- amorphous InGaZnO4 (cooled at 3 K/ps), O atom (neighbours Ga at 1.89 Å (which has 4 O), Ga at 1.94 Å (4 O), Zn at 2.05 Å (4 O), Zn at 2.12 Å (4 O); 1.91 Å from the defect) at an O vacancy (charge +1; the missing O was bonded to 1 In, 1 Ga and 1 Zn; nearest metals Ga at 1.6 Å, Zn at 1.8 Å, In at 2.0 Å, Zn at 3.4 Å and In at 3.4 Å): DFT-r2SCAN (remark: a learned potential made the glass; this form is never the stable one in HSE06) s-orbital spin population in the atom's PAW sphere 0.012 electrons, np↑ − np↓ within the atomic PAW sphere 0.057 electrons
- amorphous SiO2 with 4.1 OH per nm², bis(ethylcyclopentadienyl)ruthenium adsorbed on a full inhibitor layer of bis(dimethylamino)dimethylsilane (bound by SiMe2(NMe2)2 + H* → SiC4H12N* + C2H7N; 2.1 per nm²), less one molecule per cell,, 1.45 nm² cell, gas at 10 Pa: transition-state theory on rev-vdW-DF2//r2SCAN+rVV10 (remark: not checked against measurements; one patch of a glass that a learned potential made; the reference layer relaxed to a lower form; the slab has a lower form; with estimated vibrations) log10(θ) at adsorption-desorption equilibrium for the intact molecule, 250 °C, reactions ignored -6.8